Computed values

r²SCAN+SOC run on Ag5Cu3 (I4mm, #107) finished: mean density of states in a window of roughly ±0.2 eV centred on EF = 0.249 states/eV per atom
vdW-DF2 run on Hf2TiN (Immm) finished: mean density of states in a window of roughly ±0.2 eV centred on EF = 0.660 states/eV per atom, average electron speed at the Fermi level = 3.132 10⁵ m/s
HSE run on AgIn5Mg4, (110) surface slab, ~9 Å thick, outermost In replaced by Ga finished: mean density of states in a window of roughly ±0.2 eV centred on EF = 0.467 states/eV per atom
HSE run on CaGaIr2Si, (100) surface slab, thickness: approx. 8 Å, indexing: ordered cell, substitution: Eu for outermost Ca finished: mean density of states in a window of roughly ±0.2 eV centred on EF = 0.340 states/eV per atom, spin polarization near the Fermi level = 0.13 %, largest atomic spin magnetic moment = 6.954 Bohr magnetons